Q: What does DFT-PBE give for CsGeI2Br in Pmmm (-2% uniaxial strain along [100]) (remark: doubtful)?
A: The conduction-band effective mass is 0.21 mₑ.